r²SCAN gives orthorhombic Zr₃RhS(011) (space group Cmcm, no. 63) an E_surf of 1.64 J/m^2.

r²SCAN gives the (110) surface of NdZn (space group Pm-3m) an E_surf of 0.94 J/m^2.